DFT results

When a bilayer of α-In2Se3-type In2S3 (fourfold side up) on α-In2Se3-type In2S3 (fourfold side down) midway between AbBcA BaCcB and AbBcA CbAaC stacking (under a vertical pressure of 4 GPa, sites lettered from the bottom, anions in capitals) is calculated with r2SCAN+rVV10 (remark: not checked against measurements; a layer's own planes slip at some shifts, so it may keep its form only by symmetry), the energy (enthalpy) relative to AbBcA BaCcB stacking is 63.11 meV per unit cell and the interlayer spacing between the facing atomic planes is 2.676 Å.

When a Ga atom (bonded to 4 O; 3.69 Å from the defect) at an O vacancy holding one H (charge -1; as H on metal; the missing O was bonded to 2 Ga and 1 Zn; nearest metals Ga at 1.9 Å, Zn at 2.1 Å, Ga at 2.6 Å, Zn at 3.0 Å and Zn at 3.1 Å) in amorphous ternary oxide containing gallium and zinc in a mole ratio of 1 to 1 is calculated with LAK on r2SCAN geometries (remark: such values missed their lab check; a learned potential made the glass; metals trap two of the electrons), the quadrupole coupling C_Q of ⁷¹Ga is -15.6 MHz.

We ran r²SCAN on an O atom (bonded to 1 In, 1 Ga and 1 Zn; 3.11 Å from the defect) at an O vacancy holding one H (charge -1; as H on metal; the missing O was bonded to 1 In, 1 Ga and 1 Zn; nearest metals Ga at 1.8 Å, Zn at 2.5 Å, In at 2.6 Å, Zn at 3.0 Å and In at 3.5 Å) in non-crystalline In–Ga–Zn oxide with [In]:[Ga]:[Zn] = 4:2:3 (remark: such values missed their lab check; a learned potential made the glass; it may ionize in a larger cell; metals trap two of the electrons, and in HSE06 such forms are almost never as stable as charge +1) and found that its quadrupole coupling C_Q of ¹⁷O is 4.34 MHz and its field-gradient asymmetry η is 0.53.

When the reaction O-AlEt2* + H2O2 → O-AlEt(OOH)* + C2H6 (co-reactant's ligand exchange; following O-H* + AlEt3 → O-AlEt2* + C2H6; the grafted Al is bonded to one O and one OH of the surface) on α-cristobalite SiO2(101) surface with 4.9 single silanol groups/nm² (1.63 nm² cell) is calculated with transition-state theory on HSE06-D3(BJ)//r2SCAN+rVV10 (remark: r2SCAN+rVV10 missed its lab check on barriers), the log10 of the rate of crossing the barrier in s⁻¹ (from the gas at 1 Torr, per free site, 100 °C) is 2.2, the log10 of the rate of crossing the barrier in s⁻¹ (from the gas at 1 Torr, per free site, 200 °C) is 1.8, the log10 of the rate of crossing the barrier in s⁻¹ (from the gas at 1 Torr, per free site, 300 °C) is 1.5, the log10 of the rate of crossing the barrier in s⁻¹ (from the gas at 1 Torr, per free site, 400 °C) is 1.4, the log10 of the rate constant of crossing the barrier in s⁻¹ (from the adsorbed state, 100 °C) is 3.2 and the log10 of the rate constant of crossing the barrier in s⁻¹ (from the adsorbed state, 200 °C) is 5.2.

We ran r2SCAN+rVV10 on a Pt atom (bonded to 4 C, and to 2 Ge of the surface) of intact adsorbed Pt(MeCp)Me3 on bare Ge(100), with buckled dimers (p(2×2)) (coverage 0.78 per nm²) (remark: partly dissociated, with a bond stretched by over 18%; at best metastable, as a reacted form is lower) and found that its shortest bond length Pt-C is 2.06 Å, its longest bond length Pt-C is 2.49 Å, its shortest bond length Pt-Ge (to the surface) is 2.62 Å, its longest bond length Pt-Ge (to the surface) is 2.64 Å and its height above the adsorbate-free surface's top heavy atom is 1.7 Å.

When an interstitial Cd atom in Ti3SiC2 [P6_3/mmc, #194] is calculated with optB86b-vdW on r2SCAN geometries (remark: not checked against measurements; it pushes an atom of Si off its site), the solution energy (against bulk Cd) is 2.49 eV.

We ran harmonic transition-state theory on RPBE//rev-vdW-DF2 on the step MoBr4* + H* → MoBr3* + HBr* on tetragonal MoSi2(110) terminated by Mo/Si (remark: the saddle is only one stage's, and another may be higher; DFT didn't follow the whole path; the saddle is mainly another motion than the bond's breaking) and found that its log10 of the forward rate constant in s⁻¹ (200 °C, per site at unit coverages) is -6.6, its log10 of the forward rate constant in s⁻¹ (300 °C, per site at unit coverages) is -3.2, its log10 of the forward rate constant in s⁻¹ (400 °C, per site at unit coverages) is -0.7 and its log10 of the backward rate constant in s⁻¹ (300 °C, per site at unit coverages) is 8.3.

We ran RPBE//rev-vdW-DF2 on CH3CHOH adsorbed on PF3-precovered Mo(110) with 3.6 PF3 per nm² (1.12 nm² cell) (remark: the same calculation in rev-vdW-DF2 missed its lab check on clean surfaces) and found that its formation energy (against CH4(g), H2O(g) and H2(g)) is 2.30 eV and its change in adsorption energy from the clean surface (positive if weaker) is 0.16 eV.